Computed values

We ran PBEsol on InCuLa4O8 (space group #12) (remark: doubtful: the gap is so narrow that the bands may be crossed or inverted) and found that its computed smallest direct gap is 0.130 eV. We ran PBEsol on WC-type VN (space group #187) and found that its lowest optical phonon at the zone centre (negative if imaginary) is 574.6 cm⁻¹.